L12 CrPd3 (Pm-3m, #221), (001) in-plane biaxial strain of +1.6% by r2SCAN+rVV10 -> magnetization M 0.0 μB/atom